Simulation summary

We ran ωB97M-V/SMD//B3LYP-D4 on the third intermediate in the aqueous cleavage of the Si-O bond of SiF3-OAl(OH)3⁻ (a cluster model of a silicate of Al) by water (helped by H3PO4) (3 further explicit waters, etchant at 1 mol/L, associative path; at this point: adduct) and found that its Wiberg index of the scissile Si–O bond to the leaving group is 0.49, its intrinsic atomic orbital partial charge on the central silicon atom is 1.95 e and its charge of the departing O atom in the intrinsic atomic orbital basis is -0.86 e. When the third transition state in the aqueous cleavage of the Si-O bond of SiF3-OSi(OH)3 (a cluster model of SiO2) by acid hydrolysis with H3O⁺ (6 further explicit waters, etchant at 1 mol/L, associative path; at this point: Si-O breaks) is calculated with ωB97M-V/SMD//B3LYP-D4, the Wiberg index of the scissile Si–O bond to the leaving group is 0.26, the intrinsic atomic orbital partial charge on the central silicon atom is 2.05 e and the charge of the departing O atom in the intrinsic atomic orbital basis is -0.88 e. We ran ωB97M-V/SMD//B3LYP-D4 on the second transition state in the aqueous cleavage of the Si-O bond of Si(CH3)(OH)2-OSi(OH)3 (a cluster model of a low-k organosilicate) by HF2⁻ with NH4⁺ (3 further explicit waters, etchant at 1 mol/L, its parts already together, associative path; at this point: H transfer) and found that its Wiberg index of the scissile Si–O bond to the leaving group is 0.55, its intrinsic atomic orbital partial charge on the central silicon atom is 1.83 e and its charge of the departing O atom in the intrinsic atomic orbital basis is -1.05 e. When the third transition state in the aqueous cleavage of the Si-O bond of Si(OH)2-O in the ring Si(OH)2O(SiH2O)4 (a cluster model of SiO2) by H3PO4 with H3O⁺ (3 further explicit waters, etchant at 1 mol/L, its parts already together, associative path; at this point: Si-O breaks) is calculated with ωB97M-V/SMD//B3LYP-D4 (remark: the vibrations don't confirm a saddle), the Wiberg index of the scissile Si–O bond to the leaving group is 0.12, the intrinsic atomic orbital partial charge on the central silicon atom is 1.92 e and the charge of the departing O atom in the intrinsic atomic orbital basis is -0.89 e. We ran ωB97M-V/SMD//B3LYP-D4 on intermediate 2 for NH₃-aided hydrolysis of the Si–O bond of Si(OSiH₃)₃–OH, a cluster model of SiO₂, in water (3 further explicit waters, etchant at 1 mol/L, associative path; at this point: adduct) and found that its Wiberg index of the scissile Si–O bond to the leaving group is 0.66, its intrinsic atomic orbital partial charge on the central silicon atom is 1.85 e and its charge of the departing O atom in the intrinsic atomic orbital basis is -0.87 e. When the second transition state in the aqueous cleavage of the Si-O bond of Si(CH2SiH3)(OH)2-OSiH3 (a cluster model of a low-k film or a silane's monolayer) by HF2⁻ (3 further explicit waters, etchant at 1 mol/L, associative path; at this point: Si-O breaks and H transfer) is calculated with ωB97M-V/SMD//B3LYP-D4, the Wiberg index of the scissile Si–O bond to the leaving group is 0.18, the intrinsic atomic orbital partial charge on the central silicon atom is 1.85 e and the charge of the departing O atom in the intrinsic atomic orbital basis is -0.90 e. We ran ωB97M-V/SMD//B3LYP-D4 on the second transition state in the aqueous cleavage of the Si-O bond of SiF2-O in the ring SiF2O(SiH2O) (a cluster model of strained SiO2) by water (helped by H3PO4) (3 further explicit waters, etchant at 1 mol/L, associative path; at this point: Si-O breaks and 2 H transfers) and found that its Wiberg index of the scissile Si–O bond to the leaving group is 0.46, its intrinsic atomic orbital partial charge on the central silicon atom is 1.97 e and its charge of the departing O atom in the intrinsic atomic orbital basis is -1.00 e. We ran ωB97M-V/SMD//B3LYP-D4 on the first transition state in the aqueous cleavage of the Si-O bond of Si(CH3)2(OH)-OSiH3 (a cluster model of a low-k organosilicate) by F⁻ with NH4⁺ (3 further explicit waters, etchant at 1 mol/L, its parts already together, associative path; at this point: Si-F forms) and found that its Wiberg index of the scissile Si–O bond to the leaving group is 0.59, its intrinsic atomic orbital partial charge on the central silicon atom is 1.68 e, its charge of the departing O atom in the intrinsic atomic orbital basis is -1.01 e and its WBI(Si–F, forming) is 0.20. We ran ωB97M-V/SMD//B3LYP-D4 on the intermediate in the aqueous cleavage of the Si-O bond of SiH(GeH3)2-OH (a cluster model of SiGe) by OH⁻ (3 further explicit waters, etchant at 1 mol/L, associative path; at this point: adduct) and found that its Wiberg index of the scissile Si–O bond to the leaving group is 0.58, its intrinsic atomic orbital partial charge on the central silicon atom is 1.11 e and its charge of the departing O atom in the intrinsic atomic orbital basis is -0.86 e. When the intermediate state in Si-O bond cleavage by OH⁻(aq) in SiO₂ represented by the cluster Si(OH)₃-OSi(OH)₂F (3 further explicit waters, etchant at 1 mol/L, associative path; at this point: adduct) is calculated with ωB97M-V/SMD//B3LYP-D4, the Wiberg index of the scissile Si–O bond to the leaving group is 0.53, the intrinsic atomic orbital partial charge on the central silicon atom is 1.87 e and the charge of the departing O atom in the intrinsic atomic orbital basis is -1.03 e. We ran ωB97M-V/SMD//B3LYP-D4 on the first transition state in the aqueous cleavage of the Si-O bond of Si(OH)2F-OH by water (3 further explicit waters, in pure water, associative path; at this point: Si-O forms) and found that its Wiberg index of the scissile Si–O bond to the leaving group is 0.74, its intrinsic atomic orbital partial charge on the central silicon atom is 1.95 e, its charge of the departing O atom in the intrinsic atomic orbital basis is -0.92 e and its WBI(Si–O, forming) is 0.20. We ran ωB97M-V/SMD//B3LYP-D4 on the first transition state in the aqueous cleavage of the Si-O bond of SiF3-OSiH3 (a cluster model of SiO2) by HF (2 further explicit waters, etchant at 1 mol/L, associative path; at this point: Si-F forms and H transfer) and found that its Wiberg index of the scissile Si–O bond to the leaving group is 0.78, its intrinsic atomic orbital partial charge on the central silicon atom is 2.09 e, its charge of the departing O atom in the intrinsic atomic orbital basis is -1.02 e and its WBI(Si–F, forming) is 0.18.